| Formula | Symmetry | Case | Theory | Result |
|---|---|---|---|---|
| HfGeTe | P4/nmm | (100) surface, 9.6 Å film | hybrid DFT (HSE06) | density of states within about 0.2 eV of the Fermi level 0.215 states/eV per atom |
| ZrSnS4 | C2/c | - | PET-OMat-S+D3(BJ) (machine-learned potential) | lowest optical phonon at the zone centre (negative if imaginary) 47.64 cm⁻¹ |
| Ti2IrRhCo2Al2 | P-4m2 | Va_Rh^0, 32-atom cell | DFT (r2SCAN) | mean outward shift of the defect site's first shell of neighbours -0.086 Å; largest shift of a host atom 0.128 Å |
| KMo3Te3 | P63/m | - | hybrid DFT (HSE06) | shear modulus (Hill average) 16.78 GPa; Young's modulus (Hill average) 41.98 GPa; elastic constant C11 29.84 GPa; elastic constant C12 13.25 GPa; elastic constant C13 11.12 GPa; elastic constant C33 186.2 GPa |
| Mo12NiPtGa2 | Fm-3 | - | SevenNet-0 (machine-learned potential) | shear modulus (Hill average) 89.12 GPa; Young's modulus (Hill average) 239.5 GPa; highest zone-centre vibration of the computed cell 270.6 cm⁻¹; energy of mixing from Mo6PtGa and Mo6NiGa in the Pm-3 structure -4.769 meV/atom; Poisson's ratio (Hill average) 0.344; longitudinal speed of sound in a polycrystal 5.994 km/s |
| ScSeS(1 0 0) | P-1 | 3.7 Å film | DFT (r2SCAN) | electron affinity 4.56 eV |
| Sc2GeO2 | I4/mmm | - | MACE-MPA-0 (machine-learned potential) | volume 16.0 Å³/atom |
| VPd6Cu2 | C2/m | - | SevenNet-l3i5 (machine-learned potential) | formation energy -0.15 eV/atom |